Computed values

Task: estimate the GGA-PBEsol result for a neutral fluorine-site vacancy (3-fold site) in MgAgF4 (space group P2_1/c) (24-atom supercell, referenced to the pure elements).
Answer: formation energy 1.99 eV

Q: What does GGA-PBEsol give for iridium substituting for silicon in TaSi2 (tantalum disilicide) (space group P3_212) (1 in every 18 substituted)?
A: The substitution energy is 1.26 eV.

Task: estimate the r2SCAN+rVV10 result for Zr2IClBr4 (space group Amm2) (remark: doubtful: it includes the strain energy of another functional's geometry).
Answer: energy of mixing from ZrIBr2 and ZrClBr2 in the Cmcm structure -3.551 meV/atom

Q: What does r²SCAN give for Hf3CuZn8 (space group Cm)?
A: The lattice constant a is 8.834 Å, the lattice constant b is 5.100 Å and the lattice constant c is 8.748 Å.